Calculated properties

DFT-r2SCAN predicts that Sb_Te (next to 3 Cd and 1 Zn) in CdZn4Se2Te3 in Cm (sublattice concentration 1/9) has an energy of substitution of 1.5 eV.
DFT-r2SCAN gives Mo_Cu in orthorhombic SrCuO2 (sublattice concentration 1/8) (remark: doubtful: the cells may be in different spin or electronic states, so their differences needn't come from the stated change) an energy of substitution of -0.7 eV.
DFT-HSE06 predicts that Cd_Au in B11 TiAu (sublattice concentration 1/16) has an energy of substitution of 0.7 eV.
DFT-HSE06 predicts that Y_W in D019 WIr3 in P63/mmc (sublattice concentration 1/6) has an energy of substitution of -0.9 eV.
MACE-MPA-0+D3(BJ) (machine-learned potential) gives Ba_Rb in Rb2CdSnCl6 in R-3 (sublattice concentration 1/8) an energy of substitution of -1.9 eV.
r2SCAN+SOC predicts that In_Pd (4-fold site) in Y2Pd3AgAl4 in C222 (sublattice concentration 1/9) (remark: doubtful: it includes the strain energy of another functional's geometry) has an energy of substitution of 0.8 eV.
DFT-r2SCAN gives Zr_Hf (site 1 of 2) in MgHf4Se8 in R-3m (sublattice concentration 1/8) an energy of substitution of -0.3 eV.
DFT-PBEsol predicts that Sc substituting for Zr (6-fold site) in Zr10FeSb5 in C2 (1 in 20) has an energy of substitution of -0.1 eV.
PET-OMAD-S (machine-learned potential) predicts that a vanadium-on-niobium substitution (site 2 of 2) in Ta2Nb3CN4 in P-6m2 (sublattice concentration 1/12) has an energy of substitution of 0.3 eV.
DFT-HSE06 gives Ga_Tl in AuTlS2 in P4/mbm (sublattice concentration 1/8) (remark: doubtful: it includes the strain energy of another functional's geometry) an energy of substitution of 0.8 eV.
r2SCAN+SOC predicts that Pt substituting for Pd in Pd2P in Fm-3m (1 in 16) has an energy of substitution of 0.1 eV.
DFT-PBEsol gives Ga_Ge (next to 4 Cu and 4 V) in ZrVCu2Ge4 in P4mm (sublattice concentration 1/16) an energy of substitution of 0.0 eV.
r2SCAN+rVV10 predicts that Fe substituting for Cr in TaCrGa in C2/m (1 in 12) (remark: doubtful) has an energy of substitution of -1.1 eV.
DFT-HSE06 predicts that Ga_Al in InAlB4N6 in P3m1 (sublattice concentration 1/4) (remark: doubtful: it includes the strain energy of another functional's geometry) has an energy of substitution of 2.1 eV.
DFT-PBEsol predicts that Au_Zn in Ba2ZnO3 in C2/c (sublattice concentration 1/4) has an energy of substitution of 3.5 eV.
WC gives In_Zn (6-fold site) in SrZn5 in P6/mmm (sublattice concentration 1/30) (remark: doubtful: it includes the strain energy of another functional's geometry) an energy of substitution of 0.4 eV.
DFT (LDA) predicts that H_O (4-fold site) in fergusonite YNbO4 (sublattice concentration 1/16) (remark: doubtful: it includes the strain energy of another functional's geometry) has an energy of substitution of 5.8 eV.
DFT-r2SCAN gives Te_Br in Cs2PdI2Br4 in I4/mmm (sublattice concentration 1/16) (remark: doubtful) an energy of substitution of 1.6 eV.
DFT-HSE06 predicts that K_Cs (8-fold site) in Cs3MnH5 in I4/mcm (sublattice concentration 1/12) has an energy of substitution of 0.1 eV.
MACE-MPA-0+D3(BJ) (machine-learned potential) predicts that Fe_Sb (3-fold site) in Sb2AsS2 in C2/m (sublattice concentration 1/12) has an energy of substitution of 1.2 eV.
DFT-r2SCAN gives Se_P (site 2 of 4) in In6GaP7 in P1 (sublattice concentration 1/14) (remark: doubtful) an energy of substitution of 0.4 eV.
DFT-HSE06 predicts that Br_Cl in LuH2O2Cl in Pnma (sublattice concentration 1/8) has an energy of substitution of 0.6 eV.
r2SCAN+SOC gives Cu_Si in SrRhGeSi2 in I4mm (sublattice concentration 1/10) (remark: doubtful: it includes the strain energy of another functional's geometry) an energy of substitution of 1.0 eV.
TM gives Pb_Mg (14-fold site) in Ba4Mg3Ag in P4/mmm (sublattice concentration 1/12) (remark: doubtful: it includes the strain energy of another functional's geometry) an energy of substitution of -1.2 eV.